First-principles data

GGA-PBEsol predicts that a Cd atom occupying a Hg lattice site (next to 1 S and 3 Te) in Hg₂STe in P3m1 (sublattice concentration 1/18) has a calculated HOMO-LUMO gap of 0.000 eV.

GGA-PBE gives a (001) film of NiMo (~11 Å thick ({001} of the parent tetragonal lattice), outermost Mo replaced by W) a WF of 4.5 eV.

GGA-PBE gives B substituting for C in C in Fd-3m (1 in 32) (remark: doubtful) a total magnetization of the cell of 0.260 μ_B and a largest local magnetic moment (spin contribution) of 0.009 μ_B.

r2SCAN+D3(BJ) gives a neutral Pt interstitial in Sn3PtSe8 in P2/m (24-atom cell) a displacement d_max of the most displaced host atom of 0.557 Å.

GGA-PBE predicts that a (110) film of Sc₂BC₂ (roughly 9 Å in thickness, outermost Sc sites occupied by Li) has a near-Fermi-level density of states (DOS, window half-width ≈ 0.2 eV) of 0.372 states/eV per atom.

GGA-PBEsol predicts that Mn₂SrAs₂ in P3̄m1 (remark: not the ground state) has a cell parameter a of 3.946 Å, a cell parameter along the c axis of 7.269 Å, a density ρ of 5.885 g/cc, an average distance from each atom to its closest neighbor of 2.505 Å and a shortest interatomic contact of 2.363 Å.

GGA-PBEsol gives CoNiB2 in Amm2 a cell parameter a of 2.975 Å, a b-axis lattice constant of 2.873 Å and a cell parameter along the c axis of 7.213 Å.

SevenNet-l3i5 (machine-learned potential) predicts that alpha-gallium(III) oxide has a formation energy from the elements of -1.8 eV/atom. As measured, Ga2O3 (C2/m) has a formation enthalpy of -1091 kJ/mol.